Calculated properties

According to PBEsol ΔSCF on r2SCAN+rVV10 geometries, a surface O atom (bonded to Si, and to Ti of the adsorbate; 0.2 Å below the adsorbate-free surface's top heavy atom) beside the adsorbed product of the step O-Ti(C5Me5)(OMe)2* + O3 → O-Ti(OMe)2(C5Me5O3)* (earlier: Ti(C5Me5)(OMe)3 binds at O-H and loses OMe as MeOH) on α-cristobalite SiO2(101) slab with single (Q3) silanols at a coverage of 4.9 nm⁻² (θ = 0.61 nm⁻²) (remark: its lab check passed, but had no case like this; the product may have lower forms) has an O 1s binding energy (referenced to the vacuum level of the adsorbate-free surface, calibrated to one measured line) of 536.87 eV and an O 1s binding energy shift relative to the substrate peak of -1.07 eV.

At the PBEsol ΔSCF on r2SCAN+rVV10 geometries level, a surface O atom (bonded to H and Hf, and to Zn of the adsorbate; donating an H bond to O; 0.1 Å below the adsorbate-free surface's top heavy atom) beside the adsorbed product of the step O-H* + ZnEt2 → O-ZnEt* + C2H6 on amorphous HfO2 surface with OH at an areal density of 6.7 nm⁻² (θ = 0.84 nm⁻²) (remark: its lab check passed, but had no case like this; one small patch, and a learned potential made the glass; the product may have lower forms) shows an O 1s binding energy (referenced to the vacuum level of the adsorbate-free surface, calibrated to one measured line) of 535.73 eV and an O 1s binding energy shift relative to the substrate peak of 1.22 eV.